Computed values

MgInSe$_2$ [I$\bar{4}$, #82]; HSE06; calculated VBM–CBM gap 0.64 eV
Cs$_2$TlSrBr$_5$ [Ima2, #46]; r2SCAN; calculated direct band gap 4.20 eV
Cr2WSbO8 [P2]; r2SCAN; density ρ 7.00 g/cc; energy above the convex hull of competing phases 90 meV/atom; E$_{coh}$ per atom 5.44 eV per atom; electronic density of states at the Fermi level N(E$_F$) 0.26 per eV per atom
ZnSO$_4$·H$_2$O [C2/c, #15]; PBE; density ρ 3.19 g/cc; energy above the convex hull of competing phases -1 meV/atom; E$_{coh}$ per atom 3.99 eV per atom [observed: density 3.28 g/cm³ (288 K)]